Task: estimate the PET-OMAD-S (machine-learned potential) result for BaCaMg4Bi4 [Cmmm].
Answer: heat of formation -0.55 eV/atom

Q: What does HSE06+D3(BJ) give for a two-dimensional (2D) nanosheet of Mo₄WSe₁₀ [Cm, #8] (layer number N = 1) (remark: doubtful: it includes the strain energy of another functional's geometry)?
A: The heat of formation is -0.56 eV/atom.